Computed values

## Ca15Mg6Sb4As2S12 (space group C2/m)
r2SCAN+rVV10 results
ΔHf: -1.82 eV per atom

## (001)-oriented Ca₃Zn₄ surface (space group Immm)
RPBE results
Ead of N using RPBE: -0.30 eV